W substituting for Al at the Σ5 (310)[001] symmetric tilt grain boundary in L12 Al3Sc, substituting for Al 2.5 Å from the boundary plane, one solute atom per 1.06 nm² by r2SCAN (remark: not checked against measurements) -> ΔE_seg from a substitutional site in bulk Al₃Sc (negative = attractive) -1.03 eV
OH-terminated amorphous SiO₂ (4.1 OH nm⁻²), reaction MoCl5 → MoCl4* + Cl*, surface cell area 1.45 nm², p = 10 Pa by transition-state theory on HSE06-D3(BJ)//r2SCAN+rVV10 (remark: r2SCAN+rVV10 missed its lab check on sticking probabilities; one patch of a glass that a learned potential made; the slab has a lower form; with estimated vibrations) -> log10 of the site-normalised net rate (s⁻¹) at 150 °C, parallel reactions not considered -24.2, log10 of the site-normalised net rate (s⁻¹) at 250 °C, parallel reactions not considered -19.7, log10 of the site-normalised net rate (s⁻¹) at 350 °C, parallel reactions not considered -16.6, log10 of the site-normalised net rate (s⁻¹) at 450 °C, parallel reactions not considered -14.4
interstitial O in non-crystalline Ga-Zn oxide of metal ratio Ga:Zn = 1:1, at a site where it rests at charge 0 as a peroxide ion, with O bonded to Ga at 1.94 Å, Zn at 2.05 Å, Zn at 2.06 Å, and O bonded to Zn at 1.95 Å, Zn at 2.33 Å, Zn at 2.41 Å by HSE06 (remark: a learned potential made the glass; not checked against measurements, and a related check on crystals missed; a single hole may be bound too weakly; one site in one model) -> effective correlation energy U -0.49 eV
Au_6 cluster on monolayer MoS₂, most stable structure that is 3D or stands on the surface by r2SCAN+rVV10 -> min. d(Au–Au), intracluster 2.59 Å, d_min to surface S 2.35 Å, cluster charge by Bader (QTAIM) partitioning -0.03 e, Σm_Hirshfeld over the cluster atoms (spin only) 0.0 μB, E_adh, frozen free-cluster reference (positive = bound) 2.31 eV
bare W(110), reaction Hf(NMe2)4 → C8H23HfN4* + H* (by C-H scission; Hf(NMe2)4 = tetrakis(dimethylamido)hafnium) at a full inhibitor layer of isopropanol (bound by iPrOH → C3H7O* + ½ H2; 4.0 per nm²), less one molecule per cell,, 1.48 nm² cell by rev-vdW-DF2//r2SCAN+rVV10 (remark: not checked against measurements; from a constrained structure, not a true saddle) -> ΔE_TS (vs. separated reactants) 0.44 eV, reaction barrier from the adsorbed state 1.03 eV, transition-state destabilization by the inhibitor (positive if raised), inhibited minus uninhibited surface at their respective best sites 3.48 eV
gas-phase reaction GeCl(OiPr)3 → GeCl(OiPr)2 + OiPr by a collision-limit estimate on CCSD(T)//PBE0-D3(BJ) (remark: not checked against measurements) -> upper-limit estimate of log10(k_∞ / s⁻¹) at T = 200 °C -22.9, upper-limit estimate of log10(k_∞ / s⁻¹) at T = 300 °C -15.2, upper-limit estimate of log10(k_∞ / s⁻¹) at T = 400 °C -9.8
wurtzite AlN with Sc on an Al site and O on an N site, paired, at the 180° domain wall on (213̄0), IDB*-type boundary kinked every 2½ cells, advancing by displacement of its kinks, defect in the +1 charge state occupying (0.333, 0.667, 0) and (-0.333, 0.333, 0) of the non-polar parent structure's cell, 123 Å² of wall per defect by PBEsol on r2SCAN+rVV10 geometries (remark: not checked against measurements; uncorrected for its images' field, which can attract the wall) -> domain-wall binding energy of the defect (positive = bound) 0.218 eV, abs(ΔE) between the two domains 0.000 eV
ordered GeSe₀.₇₅S₀.₂₅ (P1̄), Ge-site Al (AlGe), ordered alloy, 2i site coordinated by 1 S and 2 Se, mean distance 2.53 Å by r2SCAN+rVV10 with HSE06 band edges (remark: this method missed its lab check) -> max. stable charge state q 1 e, lowest stable charge state -1 e
substitutional Cl on the O site in amorphous In-Ga-O (In:Ga = 1:2), charge +1, as a chloride ion, with Cl bonded to Ga at 2.32 Å, Ga at 2.35 Å by r2SCAN (remark: a learned potential made the glass) -> harmonic wavenumber of the highest localised defect vibration (host immobilised) 351 1/cm, QTAIM charge of that Cl atom -0.67 e
β phase of the clean GaAs(001)-c(4×4) surface, reaction H2S(g) → SH* + H* (dissociative adsorption) at the two atoms of one dimer (bare As and bare As), dimer at the centre of its block, simulation cell of 1.28 nm² by r2SCAN+rVV10 (remark: this method missed its lab check on barriers) -> energy barrier measured from the adsorbed state 1.36 eV, relative energy of the transition state (zero = separated reactants) 1.14 eV, barrier for the reverse reaction 0.30 eV, energetic span δE, max(E_j − E_i) with state j after state i 1.36 eV
an antiparallel bilayer of PtS2 in AbC CbA stacking, under a vertical pressure of 4 GPa, sites lettered from the bottom, anions in capitals by LDA (remark: not checked against measurements) -> total energy (enthalpy) minus that of the AbC AcB stacking 350.64 meV per unit cell, interlayer separation measured between the facing planes of atoms 3.191 Å
fluorinated (110) surface of rutile SnO₂ bearing 4.7 terminal and 4.7 bridging F atoms per nm², following uptake of 0.8 HF molecules per nm², in-plane supercell area: 1.29 nm2 by r2SCAN+rVV10 (remark: sensitive to the slab's thickness) -> modification-induced vacuum level shift, measured against the potential deep inside the slab 0.00 eV
V_O–N complex near the a-SiO₂/a-InGaZnO₄ interface, model 2, within non-crystalline SiO₂, 5.7 Å from interface no. 1 by HISS (remark: one site in one model; not checked against measurements) -> binding energy E_b referenced to an isolated N atom, positive for a bound state, with the defect charge unchanged at +1 4.45 eV, binding energy E_b referenced to an isolated N atom, positive for a bound state, with the defect charge unchanged at 0 4.57 eV, binding energy with respect to atomic N (positive = exothermic binding) at E_F = E_V of amorphous InGaZnO₄ 1.09 eV, N binding energy with E_F at midgap of a-InGaZnO₄ (free-atom reference, positive = bound) 3.92 eV, energy released on binding a free N atom, with the Fermi level at the conduction-band minimum of amorphous InGaZnO₄ 5.01 eV
the bcc Mo(110) / 4 atomic planes of CsCl-type RuAl(110) / bcc Mo(110) junction, listed from the bottom up, matched at 4:2:4 surface cells, strained by up to 2.8%, close-packed rows parallel by r2SCAN (remark: an idealized interface) -> d between underlying molybdenum and RuAl 2.20 Å, closest Mo-Al approach between the lower Mo and the RuAl 2.77 Å, closest Mo-Ru approach between the lower Mo and the RuAl 2.59 Å
splitting of CCHC(O)CHCC* into co-products CCCHCO* and CHC* on the (110) face of molybdenum by rev-vdW-DF2 (remark: not checked against measurements) -> reaction energy for separately adsorbed reactants and products -0.42 eV
gas-phase reaction Cu(acac)2 → Cu(acac) + acac, acac: acetylacetonato by PBE0-D3(BJ) (remark: not checked against measurements) -> bond-breaking enthalpy at 298 K 305.1 kJ mol⁻¹, ΔrS(298 K, 1 bar) 205 J/(mol K)
[Si(C₆H₅O₂)₂(OH)₂] species in an aqueous medium, tetrahedral, singlet, ligand bound by 2 phenolic O, protonated at phenolic O ×2; ligand, in any protonation state: catecholate by B3LYP-D4/C-PCM with no outer waters -> shortest bond length from Si to the ligand's phenolic O 1.640 Å, longest bond length from Si to the ligand's phenolic O 1.650 Å, bond distance between silicon and the hydroxyl oxygen 1.624 Å
gaseous Ir(C2H4)2Cp by ωB97M-V//PBE0-D3(BJ) -> spin multiplicity of the most stable electronic state 1
reaction Ru(CH2CHCHCH2)(PhEt)* → Ru(CH2CHCHCH2)* + PhEt* on Ru(0001) precovered with 1.3 PhEt per nm², 1.59 nm² cell, PhEt: ethylbenzene by harmonic transition-state theory on optB88-vdW//rev-vdW-DF2 (remark: the same calculation in rev-vdW-DF2 missed its lab check on clean surfaces' barriers; an earlier saddle may be higher; may be too fast, as any rise to the separated fragments isn't counted) -> lg(k_fwd/s⁻¹) at 200 °C 12.6, lg(k_fwd/s⁻¹) at 300 °C 12.7, lg(k_fwd/s⁻¹) at 400 °C 12.8, common logarithm of the reaction probability per surface collision from the gas phase at 300 °C, layer blocking not included 0.0
OH-terminated amorphous HfO₂ (6.7 OH nm⁻²), reaction O-H* + AsH3 → O-AsH2* + H2, surface cell area 1.19 nm², p = 10 Pa by transition-state theory on r2SCAN+rVV10 (remark: this method missed its lab check on sticking probabilities; a lower path may exist; one patch of a glass that a learned potential made; with estimated vibrations) -> Arrhenius activation energy of the reaction from the adsorbed state at 250 °C 2.30 eV, log10 of the prefactor of the reaction from the adsorbed state in s⁻¹ at 250 °C 11.7, log10 of the forward rate constant from the adsorbed state (s⁻¹) at 250 °C -10.4, log10 of the rate constant of the reverse reaction in s⁻¹ at 250 °C -0.5, log10 of the reaction probability at 250 °C -21.1
OH-terminated amorphous Ta₂O₅ (4.7 OH nm⁻²), bis(ethylcyclopentadienyl)ruthenium adsorbed on a full inhibitor layer of butanethiol (bound by BuSH + OH* → C4H9S* + H2O; 3.1 per nm²), 1.27 nm² periodic slab model by r2SCAN+rVV10 (remark: not checked against measurements; one patch of a glass that a learned potential made; the slab has a lower form) -> energy of molecular adsorption, with negative values meaning bound -0.84 eV
gas-phase dissociation GeHMe3 → GeHMe2 + CH3 by B2GP-PLYP-D3(BJ)//ωB97X-D3(BJ) (remark: not checked against measurements) -> dissociation energy at 0 K 3.36 eV
Au (Fm3̄m), isolated 1.24 nm thick (100) slab, conduction along [011] at 300 K, 6 atomic planes thick by PBEsol on rescaled r2SCAN geometries (remark: not checked against measurements) -> ballistic conductance divided by width (G_b/W) 13.5 G₀/nm, ballistic electrical conductance divided by cross-section area 0.856 ×10¹⁵ S/m², conductance per unit cross section relative to bulk in the ballistic limit 0.932, CRTA conductivity divided by the bulk value at identical τ 0.847
SiO₂ on (001) silicon (model 3), Si atom (bonded to 4 O at 1.53 to 1.69 Å; 1.5 Å from the defect's centre; 4.0 Å into the amorphous SiO2 from the interface) at an O dangling bond (backed by one Si) (charge -1; 5.5 Å into the amorphous SiO2 from the interface) in a stack by HSE06 ΔSCF (remark: atoms' shifts narrowly missed their lab check; one small model of the interface; the frozen core made Si's shifts 12% too large in test molecules) -> ΔE_B(Si 2p) relative to the same atom in the defect-free system -2.72 eV
β-Si3N4(0001) with 6.0 F and 6.0 NH per nm², etch step (*N)2(*NH)SiF + HF(g) → (*N)2SiF2···*NH2 (HF adding across the Si-N back bond (to *NH)), 1.50 nm² cell by HSE06-D3(BJ)//r2SCAN+rVV10 with a ωB97M-V cluster correction (remark: r2SCAN+rVV10 missed its lab check on barriers) -> activation energy E_a with respect to the adsorbed reactant state 1.27 eV, transition state energy E_TS referenced to the free reactants 1.08 eV, reverse activation barrier 0.80 eV
gaseous Zr(OMe)2, name: dimethoxozirconium by B2GP-PLYP-D3(BJ)//ωB97X-D3(BJ) (remark: not checked against measurements; a ground state's spin is unsure; spin-contaminated) -> vertical electron affinity (VEA) 0.31 eV
gaseous PFBr⁻, singlet, anion of: bromofluorophosphorus by ωB97X-D3(BJ) -> Hirshfeld charge of the phosphorus atom -0.39 e, Hirshfeld charge of the fluorine atom -0.26 e, Hirshfeld charge of the bromine atom -0.36 e
diamond (C), substitutional Pd impurity (PdC), defect conc. 1E20/cm3, q = -1, 3 unpaired e⁻, excl. free-carrier scattering by HSE06 (partly with r2SCAN force constants) + T-matrix and Boltzmann transport (remark: the same calculation in r2SCAN missed its lab check on dopants that give free carriers; leaves out scattering by the defect's spin or reorientation; from a small supercell, whose images affect the defect strongly) -> mean defect-induced phonon scattering rate at 4 THz 11 ns⁻¹, mean defect-induced phonon scattering rate at 6 THz 980 ns⁻¹, mean defect-induced phonon scattering rate at 8 THz 55 ns⁻¹, mean defect-induced phonon scattering rate at 12 THz 46 ns⁻¹, mean defect-induced phonon scattering rate at 16 THz 110 ns⁻¹, mean defect-induced phonon scattering rate at 24 THz 120 ns⁻¹
HfSi (Pnma), interstitial Hf (Hfᵢ), after kicking one silicon atom out of its site by RPBE + dilute-defect thermodynamics (remark: not checked against measurements) -> effective energy of formation of the defect at low temperature, stoichiometric crystal 7.47 eV
InGaZnO₄ (P2/m), F-Li pair (FO–LiZn), cation-ordered supercell, global-minimum configuration found per charge state by DD-r2SCAN (remark: not checked against measurements) -> lowest eigenvalue of the elastic dipole tensor in charge state 0 (positive for lattice expansion) -3.8 eV, intermediate principal elastic dipole component, charge 0 (sign convention: positive = expansive) -0.6 eV, elastic dipole tensor, max. principal value (q = 0, > 0 for expansion) -0.5 eV
rhodium (111) surface with adsorbed C₂H₄, periodic surface cell of 1.01 square nanometres by rev-vdW-DF2 (remark: a forced packing, past saturation) -> φ (coverage 7.0 nm⁻²) 4.40 eV, mean Bader charge per adsorbate at 7.0 per nm² -0.19 e, φ (coverage 7.9 nm⁻²) 4.40 eV, mean Bader charge per adsorbate at 7.9 per nm² -0.18 e
one Au atom on free-standing pristine monolayer 1T-ZrS2, where it lands by r2SCAN+rVV10 (remark: the spin state depends on the k-mesh) -> μ_Au (Hirshfeld) 0.00 μB, total magnetic moment 1 μB